First-principles data

| formula | case | functional | remark | change in vacuum level on surface modification, aligned to the potential in the slab interior [eV] |
|---|---|---|---|---|
| initially clean monoclinic HfO2(-111) with 6.9 O atoms per nm² replaced by S | 1.31 nm^2 surface supercell | RPBE//r2SCAN+rVV10 | a rebuilt layer, which a real surface needn't reach | 1.01 |
| initially clean monoclinic ZrO2(-111) with 0.8 O per nm² each replaced by 2 Br | 1.33 nm^2 surface supercell | HSE06//r2SCAN+rVV10 | - | 0.45 |
| α-cristobalite SiO2(101) with 4.9 single silanols per nm², after replacing 1.2 OH per nm² by Cl | 1.63 nm² cell | HSE06//r2SCAN+rVV10 | - | 0.14 |
| HF-treated amorphous Al2O3 (bare before treatment, 9.9 HF/nm² adsorbed) | 1.11 nm^2 surface supercell | r2SCAN+rVV10 | a rebuilt layer, which a real surface needn't reach; one patch of a glass that a learned potential made; the slab may be too thin | 0.09 |
| Cl-substituted, initially bare wurtzite ZnO(10-10) (0.7 O nm⁻² removed, 2 Cl added per O removed) | 1.34 nm^2 surface supercell | RPBE//r2SCAN+rVV10 | - | 0.30 |
| Si(110), with one H on each top Si atom, after adsorbing 2.4 HF per nm² | 1.25 nm² cell | rev-vdW-DF2//r2SCAN+rVV10 | a rebuilt layer, which a real surface needn't reach; r2SCAN+rVV10 missed its lab check on level shifts | 0.47 |
| HCl/AlN(10-10) (9.7 molecules nm⁻² adsorbed on the clean surface) | 0.93 nm^2 surface supercell | HSE06//r2SCAN+rVV10 | a rebuilt layer, which a real surface needn't reach | 2.80 |
| hydroxylated bixbyite In2O3(111) (3.4 bridging OH/nm²) after adsorption of 1.1 HCl/nm² | 1.78 nm^2 surface supercell | HSE06//r2SCAN+rVV10 | a rebuilt layer, which a real surface needn't reach | 0.73 |